{"compound": "Al₃PO₇", "space_group": "#160", "system": "neutral oxygen-site vacancy (V_O) (3-fold site), 33-atom cell", "method": "rSCAN", "theoretical widest gap near the Fermi level [eV]": 4.403, "theoretical gap between filled and empty levels [eV]": 4.403}